Computed values

| Formula | Symmetry | Case | Method | Result |
|---|---|---|---|---|
| tetragonal B2S2Te | I41md | - | DFT-HSE06 | computed band gap 2.69 eV |
| trigonal InN3Sc2 | P-3m1 | -1% biaxial strain in the (10-10) plane | DFT-PBEsol | static dielectric constant 42.9 |
| trigonal CuGaSb2Te5 | P3m1 | +2.4% biaxial strain in the (0001) plane | PBE+D3(BJ) | density of states within about 0.2 eV of the Fermi level 0.321 states/eV per atom; mean in-plane stress, positive in tension 1.650 GPa |
| orthorhombic AgInSSe | I212121 | - | DFT-PBE | formation energy -0.43 eV per atom |